Computed values

- MoRu2 in P63/mmc: HSE06 hybrid DFT computed band gap 0.00 eV
- ZrAuAl2 in Cmcm, (010) surface, 15.3 Å film: r2SCAN+SOC computed band gap 0.00 eV
- Sc2HfCu in P4/mmm, (110) surface, 8.9 Å film: HSEsol+SOC computed band gap 0.00 eV
- chernovite (YAsO<sub>4</sub>): DFT (PBEsol) computed band gap 3.79 eV
- LaAgInGa in F-43m, (110) surface, 5.0 Å film: HSE06 hybrid DFT (remark: doubtful: the gap is so narrow that the bands may be crossed or inverted) computed band gap 0.09 eV
- Ga2SSeTe in Cm, (010) surface, 5.8 Å film: MS1 computed band gap 2.06 eV
- tetragonal VPt<sub>8</sub> in I4/mmm: HSE06 hybrid DFT computed band gap 0.00 eV
- cubic Cs<sub>2</sub>CrF<sub>6</sub> in Fm-3m, (110) slab, 6.3 Å slab: DFT (PBEsol) computed band gap 0.00 eV